IrCoSi<sub>2</sub> (P2<sub>1</sub>) (-0.5% biaxial strain in the (001) plane) was studied in GGA-PBEsol, where its longest Co bond length in the first coordination shell equals 2.851 Å and its lattice strain Δd/d<sub>0</sub> of the (001) planes equals 0.649 %.